crystal & space group & case & method & remark & result \\
\hline
gas-phase dissociative ionization e⁻ + Ga(EtCp)Me2 → Ga(EtCp)Me⁺ + CH3 + 2 e⁻ & - & - & ωB97M-V//ωB97X-D3(BJ) & not checked against measurements & thermochemical onset at 0 K 8.30 eV \\
bare Si(100), with buckled dimers (p(2×2)) & - & reaction GaMe3 → GaMe2* + Me* (dissociative adsorption), 1.18 nm² cell & r2SCAN+rVV10 & - & ΔZPE of adsorption prior to reaction 0.01 eV; zero-point correction to the reaction energy (from the separated reactants to the product) 0.08 eV \\
single Ta atom on freestanding pristine monolayer 1H-TaS2 & - & where it lands & rev-vdW-DF2 & - & q_Bader(Ta) 1.22 e; m_Hirshfeld(Ta) 0.00 μB; total magnetic moment 0 μB; shortest tantalum–sulfur distance 2.27 Å; shortest Ta–Ta interatomic distance 2.93 Å \\
one phosphorus atom incorporated on the silicon sublattice of NiSi at 2.5 Å below the Ni/Si-terminated (111) face & - & axes b < a < c & rev-vdW-DF2 & - & z(P) − z(top atoms of clean surface) -2.50 Å; P displacement from the ideal lattice site 0.04 Å; minimum P–Ni interatomic distance 2.18 Å; q_Bader(P) -0.21 e; largest shift in a host atom's position 0.10 Å \\
Al at the symmetric Σ17 [001] tilt grain boundary with (530) boundary plane in bcc Mo & - & one solute atom per 0.87 nm² & r2SCAN & not checked against measurements & E(solute at its most stable site on either fracture surface) − E(solute on a substitutional site in bulk Mo) -1.21 eV \\
amorphous In-Zn oxide (In:Zn = 1:2) & - & O atom (bonded to 3 In at 2.06 to 2.09 Å), defect-free, quenched sample 2 & r2SCAN with semicore states & such values missed their lab check; a learned potential made the glass & nuclear quadrupole coupling constant C_Q of ¹⁷O 5.21 MHz \\
Ce-doped monoclinic Hf0.5Zr0.5O2 (P21/c) with 6.25% of cation sites substituted & - & clamped to the polar phase's (001) plane at -1% biaxial strain, in its own lowest orientation, one quasi-random Hf15Zr15Ce2O64 cell & PBEsol & not checked against measurements & total energy relative to the ferroelectric orthorhombic (Pca2_1) film -32.4 meV per formula unit \\
adsorbed TMA on the clean GaSb (110) facet & - & coverage 0.63 per nm², intact & HSE06-D3//r2SCAN+rVV10 & the same calculation in r2SCAN+rVV10 missed its lab check & binding energy relative to ½ Al2Me6(g) (negative = more stable than the free dimer) -0.73 eV \\
amorphous InZnO_x (In/Zn = 1/5) & - & O atom (bonded to 1 In and 3 Zn; 3.86 Å from the defect) at interstitial H (charge -1; as H on metal; nearest metals Zn at 1.7 Å, Zn at 1.9 Å, Zn at 2.3 Å, Zn at 2.6 Å and Zn at 3.1 Å) & r2SCAN & such values missed their lab check; a learned potential made the glass; usually not the lowest form at this charge & nuclear quadrupole coupling constant C_Q of ¹⁷O -2.15 MHz; asymmetry parameter of the nuclear quadrupole interaction 0.71 \\
Y–Sc co-doped polar o-phase ZrO2 (Pca2_1) with Y on 3.12% and Sc on 3.12% of cation sites, compensated by vacancies on 1.56% of O sites & - & stress-free, one quasi-random Zr30YScO63 cell & PBEsol & not checked against measurements & a 5.256 Å; lattice parameter b 5.060 Å; c-axis length 5.091 Å \\
gas-phase reaction HfF4(AsH3)⁻ → HfF3(AsH3) + F⁻ & - & - & ωB97M-V//ωB97X-D3(BJ) & not checked against measurements & ΔE of dissociation at 0 K 3.90 eV \\
gas-phase ion-pair formation e⁻ + Mo(NtBu)Br → Mo(NtBu)⁺ + Br⁻ + e⁻ & - & - & B2GP-PLYP-D3(BJ)//ωB97X-D3(BJ) & not checked against measurements; spin-contaminated & thermochemical onset at 0 K 7.25 eV \\
the intermediate in the aqueous oxidation of the Si-H bond of Si(GeH3)F2-H (a cluster model of SiGe) by H2O2 & - & 3 further explicit waters, etchant at 1 mol/L, multistep oxidation; at this point: adduct & B3LYP-D4/C-PCM & - & interatomic distance r(Si-H) for the bond to the departing group 1.479 Å; interatomic distance between Si and O in the new bond 1.837 Å; angle of the new bond relative to the bond to the leaving group 91 degrees \\
L12 Pt3Ga & Pm-3m & r2SCAN structure & r2SCAN & the lattice has imaginary phonons at 295 K in one or more functionals & areal ballistic conductance for transport normal to the (001) plane 0.678 ×10¹⁵ S/m²; areal ballistic conductance for transport normal to the (110) plane 0.655 ×10¹⁵ S/m²; areal ballistic conductance for transport normal to the (111) plane 0.673 ×10¹⁵ S/m² \\
gas-phase reaction Rh(acac)3 + HF → RhF(acac)2 + Hacac & - & acac: acetylacetonato & ωB97M-V//PBE0-D3(BJ) & not checked against measurements & enthalpy change of the reaction at 298 K 155.1 kJ mol⁻¹; Gibbs free energy of reaction at 298 K and 1 bar 129 kJ mol⁻¹; Gibbs free energy of reaction at 500 K and 1 bar 110 kJ mol⁻¹; Gibbs free energy of reaction at 700 K and 1 bar 91 kJ mol⁻¹ \\
CaIn & I4/mmm & r2SCAN structure & r2SCAN + Boltzmann transport with a constant mean free path & this method missed its lab check; a component's sign depends on the scattering that is assumed; so anisotropic that a polycrystal's value can lie far from the mean & initial slope dρ_H/dB of the ordinary Hall resistivity for B ∥ a at 295 K (negative if electron-like) 2.79 ×10⁻¹⁰ m³/C; weak-field ordinary Hall constant at 295 K for a c-axis field (positive if hole-like) 3.14 ×10⁻¹⁰ m³/C; ordinary Hall coefficient R0 in the weak-field limit at 295 K, averaged over directions (negative for electron-like carriers) 2.91 ×10⁻¹⁰ m³/C \\
gas-phase dissociative ionization e⁻ + HfEtCl3 → HfEtCl2 + Cl⁺ + 2 e⁻ & - & - & PBE0-D3(BJ)//ωB97X-D3(BJ) & not checked against measurements & thermochemical onset at 0 K 18.37 eV \\
reaction SiN(CH3)2* → N(CH3)2* + Si* on Ru/Si-terminated CsCl-type RuSi(110) & - & - & optB88-vdW//rev-vdW-DF2 & the same calculation in rev-vdW-DF2 missed its lab check & energy barrier for the surface reaction from the adsorbed initial state 1.10 eV \\
hydroxylated cubic bixbyite Y2O3(111) (3.1 bridging OH/nm²) & - & Cl atom (in Cl3Hf; bonded to Hf, and to Y of the surface; accepting an H bond from O) of the adsorbed product of the step O-H* + HfCl4 → O-HfCl3* + HCl, coverage 0.52 per nm² & PBEsol ΔSCF on r2SCAN+rVV10 geometries & not checked against measurements; the product may have lower forms & Cl 2p3/2 XPS chemical shift referenced to the Cl atom bonded to Hf in the free HfCl4 molecule -3.94 eV \\
Si dangling bond (backed by two Si and one O) with added CH3 near the interface of HfO2/SiO2 on Si(001) & - & 0.6 Å into the Si from interface 1, the upper (001) face of Si against SiO2 & HISS & one site in one model; the site was built around H, so may be tight; a lower structure may be missing; not checked against measurements & passivation reaction energy (negative if exothermic) exchanging atoms with graphite and H2 molecules (Fermi level at mid-gap of Si) -1.81 eV; ΔE_rxn for passivation (CH4 in, 1/2 H2 out, EF at Si midgap, neg. = exothermic) -0.35 eV \\
cobalt disilicide & Fm-3m & self-supporting film (orientation (111), thickness 3.07 nm), 30 atomic layers, both faces Si-terminated and cut 0.77 Å above the next Co layer, with 8.2 F atoms/nm² adsorbed in an ordered layer on the top face, 300 K, current along [10-1], by projection on atomic spheres & r2SCAN & - & fraction of the ballistic conductance carried by the adsorbed F atoms 0.4 %; fraction of the ballistic conductance carried by layer 1 from the top (Si) 0.9 %; fraction of the ballistic conductance carried by layer 2 from the top (Co) 6.4 %; fraction of the ballistic conductance carried by layer 3 from the top (Si) 0.8 %; fraction of the ballistic conductance carried by layer 4 from the top (Si) 0.8 %; fraction of the ballistic conductance carried by layer 5 from the top (Co) 6.9 % \\
a-InGaZnO (In:Ga:Zn = 1:4:1) & - & Ga atom (bonded to 5 O; 3.57 Å from the defect) at an O vacancy (charge 0; the missing O was bonded to 3 Ga; nearest metals Ga at 1.6 Å, Ga at 1.7 Å, Ga at 2.4 Å, Ga at 2.8 Å and Ga at 3.2 Å) & r2SCAN & such values missed their lab check; a learned potential made the glass & ⁷¹Ga quadrupolar coupling constant C_Q 8.4 MHz; asymmetry parameter of the nuclear quadrupole interaction 0.27 \\
the gas-phase oxidative addition Ir(acac)(cod) + SiH4 → IrH(SiH3)(acac)(cod) & - & acac: acetylacetonate, cod: 1,5-cyclooctadiene & PBE0-D3(BJ)//ωB97X-D3(BJ) & the same calculation in ωB97M-V missed its lab check on transition metals' reaction enthalpies & ΔH of reaction at 298 K -37.1 kJ mol⁻¹ \\
HfO2 (polar orthorhombic Pca2₁) doped with Be on 3.12% of the cation sublattice and charge-balanced by vacancies on 1.56% of O sites & - & (111) film at +2% biaxial strain, one quasi-random Hf31BeO63 cell & r2SCAN+rVV10 & - & mean BEC of Be 1.97 e; mean BEC of Hf 5.18 e; mean BEC of O -2.58 e \\
gas-phase reaction RhI3 + NH3 → RhI2(NH2) + HI & - & - & CCSD(T)//PBE0-D3(BJ) & not checked against measurements; a ground state's spin is unsure & enthalpy change of the reaction at 298 K 81.6 kJ mol⁻¹ \\
O in place of one Ti atom 1.8 Å below the Si-terminated C54-TiSi2(111) surface & - & axes a < b < c, O relaxes off the site & r2SCAN+rVV10 on rescaled rev-vdW-DF2 geometries & the same calculation in rev-vdW-DF2 missed its lab check on pure metals; the clean surface is partly reconstructed; metastable, as the impurity lies over 1 eV lower away from the site & ΔE for host + H2O(g) → host with O replacing one Ti + H2(g) + Ti(s) 3.30 eV; seg. energy (ref. like site at depth 4.7 Å, negative favors this site) -0.30 eV \\
an O vacancy near the interface of amorphous HfO2 on amorphous SiO2 & - & 3.1 Å into the amorphous SiO2 from interface 1, at a site bonded to 2 Si & HSE06 & one site in one model; a metastable level; this method missed its lab check; includes rebonding & total mass-weighted displacement, +1/0 20.3 amu^½ Å \\
a-InGaZnO (In:Ga:Zn = 1:3:2) & - & O atom (bonded to 1 Ga and 2 Zn at 1.82 to 1.97 Å), defect-free, quenched sample 4 & LAK on r2SCAN geometries & such values missed their lab check; a learned potential made the glass & nuclear quadrupole coupling constant C_Q of ¹⁷O 3.75 MHz \\
a-InGaZnO (In:Ga:Zn = 10:1:1) & - & O atom (bonded to 4 In at 2.15 to 2.30 Å), defect-free, quenched sample 3 & HSE06 on r2SCAN geometries & such values missed their lab check; a learned potential made the glass & nuclear quadrupole coupling constant C_Q of ¹⁷O 1.41 MHz \\
gaseous RuH2(CO)⁺ & - & rearranged, cation of: carbonyldihydridoruthenium & ωB97M-V//ωB97X-D3(BJ) & a ground state's spin is unsure & spin degeneracy of the electronic ground state 2 \\
Si3H8(ads) → SiH3SiH2SiH2(ads) + H(ads) on MoSi2(112) (tetragonal, Si termination, O precoverage 12.1 nm⁻²) & - & 1.24 nm² cell & r2SCAN+rVV10//rev-vdW-DF2 & the same calculation in rev-vdW-DF2 missed its lab check on clean surfaces' barriers; the layer has a lower arrangement that the search missed; the surface itself rearranges; may include a further rebuilding of the surface; the saddle is mainly another motion than the bond's breaking; it binds differently on the clean surface & ΔEa,app (covered − clean), with gas-phase reference states 0.09 eV \\
β-Si3N4 & P63/m & Ti on Si's site, charge -1, spin 1/2, about Cs symmetry, nucleus: Si with 4 N at 1.67 to 1.74 Å, 2.99 Å from the atom with the most spin, mean of 2 alike & DD-PBE0 on HSE06 geometries & the isotropic part lacks core polarization & Fermi-contact hyperfine coupling a for silicon-29 -30.8 MHz; A_dip(²⁹Si) (A∥ = A_iso + 2A_dip) -1.74 MHz \\